Calculated properties

Crystal  Symmetry  System  Theory  Ionization energy [eV]
MgSiP2 (magnesium silicon phosphide)  Pna2_1, orthorhombic  (010) surface plane, d_slab = 12.1 Å  PBEsol  5.6